chlorinated rutile TiO2(110), with 2.6 terminal Cl and 2.6 bridging Cl per nm², surface Ti atom (bonded to 5 O, and to O of the adsorbate; 2.5 Å below the adsorbate-free surface's top heavy atom) beside intact adsorbed EtOH, surface coverage 0.87 nm⁻²
functional: r²SCAN on r²SCAN+rVV10 geometries
remark: less sure, as electrons probably drifted into a level that the hole pulls down
Bader charge of Ti with the core hole (hole charge included): 2.12 e